Calculated properties

LAK ΔSCF on r²SCAN geometries run on reduced-density amorphous InGaZnO4 (ρ = 5.24 g cm⁻³), O atom (neighbours Ga at 1.81 Å (which has 4 O), Zn at 1.93 Å (5 O), In at 2.20 Å (4 O); 2.78 Å from the defect) at interstitial H (charge -1; as H on metal; nearest metals In at 1.8 Å, In at 2.8 Å, Ga at 3.0 Å, Zn at 3.2 Å and In at 3.3 Å) (remark: not checked against measurements; a learned potential made the glass; usually not the lowest form at this charge; includes a lasting rearrangement of the glass; without the cell's charged background, about 0.2 eV higher per unit of positive charge) finished: O 1s core-level shift (CLS) from the mean O binding energy in the pristine film = -0.46 eV